DFT results

DFT-LDA predicts that the (001) facet of γ-SnF$_{2}$ (#92) (film thickness 10.2 Å) has a CBM depth below vacuum of 2.9 eV.
DFT (PBEsol) gives the (010) facet of HfTiO$_{4}$ (#11) (film thickness 3.6 Å) a CBM depth below vacuum of 4.1 eV.
DFT (PBEsol) gives the (11$\bar{2}$0) facet of wurtzite InN (film thickness 10.6 Å) a CBM depth below vacuum of 5.0 eV. In experiments on InN (P63mc), the electron affinity is 5.8 eV.
DFT (PBE) gives a sheet of GaS a CBM depth below vacuum of 3.3 eV.
DFT-LDA predicts that the (010) surface of TiSiN2O (Cc) (8.7 Å film) has a CBM depth below vacuum of 3.7 eV.
DFT (PBE) predicts that a 2D sheet of Hf$_{3}$SSe$_{5}$ (#8) (1 layer thick) has a CBM depth below vacuum of 5.0 eV.
DFT (PBE) gives the (11$\bar{2}$0) facet of delafossite CuInO$_{2}$ (#166) (film thickness 6.7 Å) a CBM depth below vacuum of 4.4 eV.
DFT-LDA predicts that the (110) surface of MgWO4 (I41/amd) (7.1 Å film) has a CBM depth below vacuum of 3.8 eV.
DFT (PBE) gives a sheet of ScBi2SbTe6 (Cm) (2 layers) (remark: doubtful) a CBM depth below vacuum of 3.9 eV.
DFT (PBEsol) predicts that the (100) facet of R-Nb$_{2}$O$_{5}$ (#12) (film thickness 19.3 Å) has a CBM depth below vacuum of 4.7 eV. Experiment gives Nb2O5 (phase not stated) an electron affinity of 4.25 eV (from conduction band minimum versus vacuum).
HSE06@PBE gives the (010) facet of RbTlTe (#62) (film thickness 5.1 Å) a CBM depth below vacuum of 1.2 eV.
DFT (PBE) gives a (010) thin film of SiCO$_{4}$ (slab thickness of about 8 Å, surface indexed in the ordered cell) a CBM depth below vacuum of 2.9 eV.
DFT (PBEsol) gives the (100) facet of Ga$_{2}$Al$_{3}$Sb$_{5}$ (#5) (film thickness 19.4 Å) a CBM depth below vacuum of 4.1 eV.
DFT (PBE) predicts that the (010) facet of AlGa$_{5}$As$_{6}$ (#8) (film thickness 12.2 Å) has a CBM depth below vacuum of 4.0 eV.
r2SCAN meta-GGA predicts that the (110) facet of Cs$_{2}$PtH$_{3}$F$_{3}$ (#42) (film thickness 12.4 Å) has a CBM depth below vacuum of 2.8 eV.
PBE+D3(BJ) predicts that a sheet of In2NCl (Pmn21) (2 layers) has a CBM depth below vacuum of 4.8 eV.
DFT (PBEsol) predicts that the (100) facet of GeSiO$_{4}$ (#31) (film thickness 7.0 Å) has a CBM depth below vacuum of 5.9 eV.
r2SCAN meta-GGA gives the (11$\bar{2}$0) facet of Zn$_{4}$S$_{3}$Se (#156) (film thickness 9.6 Å) a CBM depth below vacuum of 3.3 eV.
DFT-LDA gives a 2D sheet of SnZnS$_{2}$ (#160) (1 layer thick) (remark: doubtful) a CBM depth below vacuum of 4.6 eV.
PBEsol+D3 gives a 2D sheet of In$_{2}$TeSe (#8) (2 monolayers) (remark: doubtful) a CBM depth below vacuum of 4.3 eV.
DFT-LDA gives a (10$\bar{1}$0) thin film of AlAs (thickness of about 14 Å, with substitution of the outermost As by P) a CBM depth below vacuum of 4.0 eV.
DFT-LDA gives the (11-20) surface of Mg2STe (P3m1) (4.3 Å film) a CBM depth below vacuum of 3.3 eV.
DFT (PBEsol) gives the (11$\bar{2}$0) facet of CaMgTe$_{2}$ (#156) (film thickness 9.5 Å) a CBM depth below vacuum of 3.0 eV.
DFT (PBE) predicts that the (001) facet of HfZrO$_{4}$ (#4) (film thickness 5.3 Å) has a CBM depth below vacuum of 1.7 eV.
HSE06@PBE gives a neutral Se-on-S antisite (site 3 of 3) in a sheet of W$_{2}$S$_{3}$Se (simulation box of 36 atoms) (remark: doubtful) a CBM depth below vacuum of 3.1 eV.
DFT (PBE) gives the (100) facet of SnSi$_{3}$ (#51) (H-passivated thin film, t = 6.0 Å) a CBM depth below vacuum of 3.7 eV.
r²SCAN+D3(BJ)-ATM gives the (11$\bar{2}$0) facet of Ca$_{2}$NCl (#166) (film thickness 7.2 Å) a CBM depth below vacuum of 1.4 eV.
PBE+D3(BJ) gives the (0001) surface of α-quartz GeO2 (P3221) (9.5 Å film) a CBM depth below vacuum of 4.8 eV.
HSE06@PBE predicts that the (100) surface of ZrO2 (P42/nmc) (5.3 Å film) has a CBM depth below vacuum of 1.4 eV. Experimentally, ZrO2 (phase not stated) has an electron affinity of 2.5 eV.
revPBE predicts that the (11$\bar{2}$0) facet of Ga$_{3}$Al$_{2}$P$_{5}$ (#160) (film thickness 5.8 Å) has a CBM depth below vacuum of 4.8 eV.
r2SCAN meta-GGA gives a 2D sheet of HfO$_{2}$ (#164) (3 monolayers) a CBM depth below vacuum of 3.1 eV. When HfO2 (phase not stated) is measured, the electron affinity is 2.5 eV.
HSE06+D3(BJ)-ATM gives the (11$\bar{2}$0) facet of Zn$_{2}$SSe (#156) (film thickness 7.9 Å) a CBM depth below vacuum of 3.3 eV.